Simulation summary

- NbIrTe4 (10-2) surface in P2/m: r²SCAN+rVV10 (remark: perhaps lowered by a distortion) surface energy 0.2 J/m2
- MgSiSbP in I212121: r2SCAN density 3.41 g/cm³, energy above competing phases 123 meV/atom, cohesive energy 3.34 eV/atom
- Ag2ZnGeTe4 in I-4: HSE06 theoretical least direct gap 0.88 eV
- SrYO in C2/m: r²SCAN+rVV10 net magnetic moment 0.0 μB/atom
- keithconnite (Pd20Te7): r²SCAN+rVV10 net magnetic moment 0.0 μB/atom
- Ni48B15S in Cm, spin-paired calculation: r2SCAN density 8.44 g/cm³, cohesive energy 5.22 eV/atom, states at Fermi level 0.646 per eV per atom
- ZrTiPd (001) surface in P4/nmm: r²SCAN+rVV10 work function 4.3 eV
- Zr16O in P-3m1, spin-paired calculation: r2SCAN formation energy -0.3 eV/atom
- VNi5Cu2 (114) surface in I4/mmm, spin-paired calculation: RPBE surface energy 1.7 J/m2
- Sc5SiTe5 in C2/m, (010) surface: r2SCAN surface energy 0.4 J/m2
- AuBe5-type ZrNi5 in F-43m: r2SCAN energy of the cheapest swap of two unlike atoms 2.25 eV
- Pb5Zr3Ti2O15 in Cm, Mn substitutional on Ti: the study of a defect (r²SCAN, against HSE06's band edges) defect's formation energy in mid-gap, under the growth that favours it 0.22 eV
- MnPt8 (301) surface in I4/mmm: RPBE adsorption energy of H by RPBE -0.37 eV, adsorption energy of S by RPBE -1.18 eV, adsorption energy of H less that of S by RPBE 0.81 eV
- NiCd4Zn3Sn8Sb16 in I-4: r²SCAN+rVV10 theoretical band gap 0.0 eV
- In3GaP4 in I-42m: r2SCAN net magnetic moment 0.0 μB/atom
- PrPdIn (11-21) surface in P-62m: RPBE adsorption energy of H by RPBE -0.35 eV
- Ga8Ta7MoF48 in P1: r2SCAN formation energy -3.0 eV/atom
- La2Mn3ZnGe4 (001) surface in P-4m2: r2SCAN surface energy 1.1 J/m2
- Cs2HgNiCl6 in I4/mmm: r²SCAN+rVV10 volume 26 Å³/atom
- rosiaite-type CaSb2O6 (0001) surface: the study of adsorption in HSE06 (starting from r²SCAN's structures) adsorption energy of CO by HSE06 -0.35 eV
- Y5Ni2Bi in I4/mcm: r2SCAN density 6.39 g/cm³, energy above competing phases 24 meV/atom, cohesive energy 4.50 eV/atom, states at Fermi level 0.85 per eV per atom
- EuCuGa2 in Cmcm: r²SCAN+rVV10 bulk modulus 66 GPa
- Zr3Nb2Ge3 (11-22) surface in P63/mcm: r2SCAN surface energy 2.0 J/m2
- gamma-AgI: DD-r²SCANH with spin-orbit coupling excess of the least direct gap over the band gap by DD-r2SCANH 0.00 eV